| Formula | Symmetry | Method | Polycrystalline shear modulus in the Voigt-Reuss-Hill approximation [GPa] | Isotropic Young's modulus in the Voigt–Reuss–Hill (VRH) scheme [GPa] | ν_VRH | Longitudinal sound speed in the polycrystalline material [km/s] | vt (polycrystal) [km/s] | θD^el [K] |
|---|---|---|---|---|---|---|---|---|
| monoclinic TaNbRuCu | P2/m | MACE-MPA-0 (machine-learned potential) | 36.61 | 102.8 | 0.405 | 4.389 | 1.758 | 238.4 |